Calculated properties

crystal, symmetry, system, method, remark, result
CuPd8, "I4/mmm, No. 139", -, GFN1-xTB (tight binding), -, volume per atom 15.5 Å^3/atom
FeLiBr2I2, "C2, No. 5", -, HISS, -, calculated band gap 2.94 eV
ordered MgS0.5Se0.5, "C2/c, No. 15", -, GGA-PBEsol, -, energy relative to the Pmmn ordering 0.211 meV per atom
ordered Si0.5Ge0.375Sn0.125, "Amm2, No. 38", at 4 GPa, HSE, -, volume per atom 21.7 Å^3/atom
ZnRh5Ni4, "P4/mmm, No. 123", -, GGA-PBEsol, -, density of states within about 0.2 eV of the Fermi energy 1.497 states/eV per atom
Zr2SrBaO6, "P4/mmm, No. 123", -, PBEsol+U, doubtful, orientationally averaged effective hole mass (harmonic average) 1.201 m₀
Cs2SnCl2At2, I4/mmm, -, PET-MAD-S 1.6 (machine-learned potential), -, elastic stiffness coefficient c44 5.61 GPa; isotropic Poisson ratio (VRH) 0.253
Pt2NiCo3, C2/m, -, PET-OMat-S (machine-learned potential), -, Hill-averaged shear modulus G_H 95.26 GPa; E_Hill 243.9 GPa; isotropic Poisson ratio (VRH) 0.280; longitudinal wave speed c_L in a polycrystal 4.779 km s⁻¹; polycrystalline transverse sound velocity 2.642 km s⁻¹; Debye temperature from elastic constants 375.8 K
SnIrTe, "P21/c, No. 14", -, GGA-PBEsol, -, orientationally averaged effective hole mass (harmonic average) 0.270 m₀; median ħω of optical transitions 2.781 eV
VRbCl6, "C2/m, No. 12", -, HSE, -, ΔE_f -1.29 eV/atom
Ni4Pt4MnFe, "P4mm, No. 99", -, r²SCAN, not the ground state, ΔE_f -0.22 eV/atom
InCu2Y2, "P4/mbm, No. 127", -, optB88-vdW, -, calculated band gap 0.00 eV